DFT results

Compound & Symmetry & Case & Method & Remark & Result \\
\hline
cubic platinum dialuminide (PtAl$_{2}$) & Fm$\bar{3}$m, cubic & fluorite-type structure, under a constant hydrostatic pressure of 4 GPa, in shear on (001) along [110], other stresses relaxed, stress and strain counted from the hydrostatic state & RPBE & past the first instability in r2SCAN & true shear stress τ at γ = 29.8% 7.35 GPa; true shear stress τ at γ = 31.5% 7.40 GPa \\
hexagonal silicon carbide (SiC) & P6$_{3}$mc, hexagonal & wurtzite structure, in shear on (0001) along [1-100], other stresses relaxed & RPBE & - & true shear stress τ at γ = 1.4% 2.10 GPa; true shear stress τ at γ = 3.5% 5.22 GPa; true shear stress τ at γ = 7% 10.3 GPa; true shear stress τ at γ = 10.5% 15.1 GPa; true shear stress τ at γ = 14% 19.4 GPa; true shear stress τ at γ = 17.5% 23.3 GPa \\
CdSe & P63mc & wurtzite structure, in shear on (0001) along [1-100], other stresses relaxed & RPBE & - & true shear stress τ at γ = 1.4% 0.18 GPa; true shear stress τ at γ = 3.5% 0.44 GPa; true shear stress τ at γ = 7% 0.87 GPa; true shear stress τ at γ = 10.5% 1.27 GPa; true shear stress τ at γ = 14% 1.64 GPa; true shear stress τ at γ = 17.5% 1.96 GPa \\
CoAl & Pm-3m & under a constant hydrostatic pressure of 4 GPa, in shear on (110) along [001], other stresses relaxed, stress and strain counted from the hydrostatic state & DFT-PBEsol & - & true shear stress τ at γ = 1.4% 2.26 GPa; true shear stress τ at γ = 3.5% 5.60 GPa; true shear stress τ at γ = 7% 10.8 GPa; true shear stress τ at γ = 10.5% 15.4 GPa; true shear stress τ at γ = 14% 19.0 GPa; true shear stress τ at γ = 17.5% 21.7 GPa \\
InP & F-43m & ordered alloy with Be on 1 of 8 In sites, neutral In7BeP8 cell of symmetry F-43m, in shear on (111) along [11-2], other stresses relaxed & RPBE & - & true shear stress τ at γ = 1.4% 0.30 GPa; true shear stress τ at γ = 3.5% 0.72 GPa; true shear stress τ at γ = 7% 1.40 GPa; true shear stress τ at γ = 10.5% 2.02 GPa; true shear stress τ at γ = 14% 2.58 GPa; true shear stress τ at γ = 17.5% 3.06 GPa \\
cubic CuBe & Pm$\bar{3}$m, cubic & in shear on (110) along [001], other stresses relaxed & RPBE & - & true shear stress τ at γ = 1.4% 1.65 GPa; true shear stress τ at γ = 3.5% 4.06 GPa; true shear stress τ at γ = 7% 7.77 GPa; true shear stress τ at γ = 10.5% 10.7 GPa \\
tetragonal iridium oxide (IrO$_{2}$) & P4$_{2}$/mnm, tetragonal & rutile-type structure, in shear on (110) along [001], other stresses relaxed & RPBE & - & true shear stress τ at γ = 1.4% 1.52 GPa; true shear stress τ at γ = 3.5% 3.80 GPa; true shear stress τ at γ = 7% 7.53 GPa; true shear stress τ at γ = 10.5% 11.2 GPa; true shear stress τ at γ = 14% 14.6 GPa; true shear stress τ at γ = 17.5% 17.7 GPa \\
cubic silver (Ag) & Fm$\bar{3}$m, cubic & in shear on (111) along [1-10], other stresses relaxed & DFT-PBEsol & - & true shear stress τ at γ = 17.5% 1.58 GPa \\